DFT results

PrCo2Ge2 [No. 139] was studied in r2SCAN, where its Pr phonon band center equals 110 cm^-1, its Co phonon band center equals 197 cm^-1 and its Ge phonon band center equals 185 cm^-1.
Cu2HgGeSe2S2 [Fmm2] was studied in r2SCAN, where its Cu phonon band center equals 114 cm^-1, its Hg phonon band center equals 57 cm^-1, its Ge phonon band center equals 194 cm^-1, its Se phonon band center equals 158 cm^-1 and its S phonon band center equals 255 cm^-1.
chalcopyrite ZnSnP2 [I-42d] was studied in r2SCAN, where its Zn phonon band center equals 149 cm^-1, its Sn phonon band center equals 139 cm^-1 and its P phonon band center equals 296 cm^-1.
Within r2SCAN+U+rVV10, chromium(II) bromide (CrBr2) [No. 12] is found to have a Cr phonon band center of 172 cm^-1 and a Br phonon band center of 114 cm^-1.
Within r2SCAN, BiGaCr2S6 [No. 11] is found to have a Bi phonon band center of 79 cm^-1, a Ga phonon band center of 180 cm^-1, a Cr phonon band center of 228 cm^-1 and a S phonon band center of 257 cm^-1.
Within r2SCAN, dimolybdenum carbide (Mo2C) [No. 58] is found to have a Mo phonon band center of 193 cm^-1 and a C phonon band center of 602 cm^-1.
stannite-type CFTSe was studied in r2SCAN, where its average phonon frequency ⟨ω⟩ equals 144 cm^-1, its ΘD from the first moment of the phonon DOS equals 276 K, its largest gap in the phonon spectrum equals 17 cm^-1, its zero-point energy equals 26.7 meV atom⁻¹ and its gravimetric heat capacity at constant volume (298 K) equals 0.308 J/g·K.
Within r2SCAN+U, chromium(II,III) fluoride (Cr2F5) [No. 15] is found to have a Cr phonon band center of 288 cm^-1 and a F phonon band center of 310 cm^-1.